DFT results

Task: estimate the HSE06 result for Mg30CdZnO32 in P4/mmm.
Answer: computed band-gap energy (incl. SOC) 5.73 eV

Task: estimate the HSE06 result for CsLaS2 in R-3m.
Answer: computed smallest direct band-gap energy E_g,dir 3.53 eV and computed band-gap energy (incl. SOC) 3.27 eV